With r2SCAN meta-GGA, we obtain for InAl3PAs3 (Pmm2) (-2% uniaxial strain along [010]) a unit-cell edge length a of 4.052 angstrom, a lattice parameter b of 3.969 angstrom, a c-axis lattice parameter of 11.58 angstrom, a density ρ of 4.025 g/cm3, a ⟨d$_{NN}$⟩ of 2.446 angstrom and a shortest center-to-vertex distance in the As coordination polyhedron of 2.437 angstrom.
Calculations on Ag5Cu (Pmmm) with EAM (force field) yield a Hill shear modulus of 33.51 GPa, a modulus of elasticity (Hill average) of 91.41 GPa, a ν$_{H}$ of 0.364, a speed of sound (longitudinal, polycrystalline) of 3.923 km s⁻¹, an aggregate shear-wave velocity V$_{S}$ of 1.815 km s⁻¹ and a θ$_{D}$ from elastic constants of 239.6 K.